Computed values

1. Ru-substituting W at the [001] symmetric tilt Σ5 (210) grain boundary in CsCl-type RuAl, one solute atom per 1.19 nm²: RPBE (remark: not checked against measurements) impurity segregation energy at the most favourable site with respect to a substitutional lattice site in bulk RuAl (negative = exothermic) -1.75 eV
2. Al-site Mn at the coincidence interface of RuAl(110) on O-terminated α-quartz SiO$_{2}$(0001), substituting for Al 0.7 Å from the interface plane, one solute atom per 1.26 nm², matched at 10:6 surface cells, rotated by 0°, SiO2 strained by 1.1% and -1%: DFT (r2SCAN) (remark: not checked against measurements; an idealized interface, with no sites tried inside the SiO2; the partner has distorted; the host has moments that may be an artifact; the interface was relaxed in a higher electronic state) segregation energy E$_{seg}$ (zero: solute substituting in bulk RuAl, negative: bound) 0.04 eV